Computed values

PET-MAD-S 1.6 (machine-learned potential) predicts that CdHgGeTe4 (space group C2) has an enthalpy of mixing ΔH$_{mix}$ from the I-42m end members Hg$_{2}$GeTe$_{4}$ and Cd$_{2}$GeTe$_{4}$ of 0.473 meV/atom.
AM05 gives CdHg$_{3}$Ge$_{2}$Te$_{8}$ (space group No. 5) (remark: doubtful: it includes the strain energy of another functional's geometry) an enthalpy of mixing ΔH$_{mix}$ from the I-42m end members Hg$_{2}$GeTe$_{4}$ and Cd$_{2}$GeTe$_{4}$ of -0.060 meV/atom.